CGe3Si4 (No. 156), (11-20) face, 3.7 Å film by GGA-PBEsol => surface energy 0.6 J/m²
Cu4Ga2ScZr (No. 187), (11-20) face, 8.3 Å film by PET-MAD-S 1.6 (machine-learned potential) => surface energy 1.8 J/m²
Au4HfMg3 (No. 123), (110) face, 11.4 Å film by HSE06 hybrid DFT (remark: doubtful: it includes the strain energy of another functional's geometry) => surface energy 1.1 J/m²
Au2NbZn3 (No. 123), (101) face, 11.1 Å film by HSE06 hybrid DFT (remark: doubtful: it includes the strain energy of another functional's geometry) => surface energy 1.3 J/m²
BaCrS3 (P63/mmc), (10-10) surface, 11.4 Å film by HSE06 hybrid DFT (remark: doubtful: it includes the strain energy of another functional's geometry) => surface energy 0.2 J/m²
Pt3Cu7 (C2/m), (010) surface, 5.6 Å film by PET-OMat-S (machine-learned potential) => surface energy 1.7 J/m²
Al3As5In2 (No. 8), (010) face, 4.1 Å film by r2SCAN meta-GGA => surface energy 0.6 J/m²
Co4Ni (No. 87), (110) face, 7.7 Å film by vdW-DF-C09 (remark: doubtful: it includes the strain energy of another functional's geometry) => surface energy 3.7 J/m²
CdHgMgS3 (No. 44), (010) face, 6.2 Å film by HSE06 hybrid DFT => surface energy 0.4 J/m²
UCoP2 (P4/nmm), (100) surface, 5.5 Å film by GGA-PBEsol => surface energy 1.9 J/m²
CaPtSi (P21/c), (010) surface, 8.6 Å film by GGA-PBEsol => surface energy 1.2 J/m²
indium(I) tetraiodoindate(III) (No. 52), (001) face, 5.5 Å film by PET-OMAD-S (machine-learned potential) => surface energy 0.0 J/m²
MgLaNiAl (Cmc21), (110) surface, 11.9 Å film by GGA-PBEsol => surface energy 1.3 J/m²
AlSn4 (No. 68), (001) face, 6.6 Å film by r2SCAN meta-GGA (remark: doubtful: it includes the strain energy of another functional's geometry) => surface energy 0.4 J/m²
Cu2Hf2Pd (No. 127), (100) face, 6.8 Å film by GGA-PBEsol => surface energy 2.1 J/m²
SmScSi (I4/mmm), (001) surface, 7.8 Å film by GGA-PBEsol => surface energy 0.6 J/m²
Hf4RhZr (No. 123), (110) face, 4.5 Å film by rMS-RPBEl (remark: doubtful: it includes the strain energy of another functional's geometry) => surface energy 1.5 J/m²
YScN2 (I41/amd), (001) surface, 13.9 Å film by r2SCAN meta-GGA => surface energy 1.2 J/m²
Cd4Se5Zn (No. 160), (11-20) face, 6.3 Å film by HSE06 hybrid DFT => surface energy 0.3 J/m²
Heusler Cu2GaSc (No. 225), (110) face, 6.5 Å film by HISS (remark: doubtful: it includes the strain energy of another functional's geometry) => surface energy 1.5 J/m²
Ag5Pd (No. 65), (100) face, 8.1 Å film by HSE06 hybrid DFT (remark: doubtful: it includes the strain energy of another functional's geometry) => surface energy 0.9 J/m²
Ta4Mn (I4/m), (110) surface, 15.3 Å film by HSE06 hybrid DFT (remark: doubtful: it includes the strain energy of another functional's geometry) => surface energy 2.9 J/m²
Ag2CaGa2 (No. 129), (100) face, 8.6 Å film by HSE06 hybrid DFT (remark: doubtful: it includes the strain energy of another functional's geometry) => surface energy 0.9 J/m²
CaGa4 (No. 139), (100) face, 6.5 Å film by r²SCAN+D3(BJ)-ATM (remark: doubtful: it includes the strain energy of another functional's geometry) => surface energy 0.9 J/m²
Co2La2Mg (No. 71), (010) face, 11.4 Å film by GGA-PBEsol => surface energy 1.0 J/m²
AuCu8Ni2 (No. 12), (001) face, 5.5 Å film by vdW-DF3-opt1 (remark: doubtful: it includes the strain energy of another functional's geometry) => surface energy 2.4 J/m²
YCu3P2 (P-3m1), (11-20) surface, 7.9 Å film by r²SCAN+rVV10 => surface energy 1.2 J/m²
AlCoNb (No. 62), (100) face, 12.1 Å film by N12 (remark: doubtful: it includes the strain energy of another functional's geometry) => surface energy 2.6 J/m²
Zr4Sn2CN (P-3m1), (11-20) surface, 5.0 Å film by r²SCAN+rVV10+SOC (remark: doubtful: it includes the strain energy of another functional's geometry) => surface energy 2.0 J/m²
CaMg3 (No. 194), (10-11) face, 11.8 Å film by PET-MAD-S 1.6 (machine-learned potential) => surface energy 0.7 J/m²
Al5Co2Ni2Ru (No. 8), (11-20) face, 6.1 Å film by HISS (remark: doubtful: it includes the strain energy of another functional's geometry) => surface energy 2.1 J/m²
As2Ga3In2Sb3 (No. 44), (100) face, 8.6 Å film by r2SCAN meta-GGA => surface energy 0.5 J/m²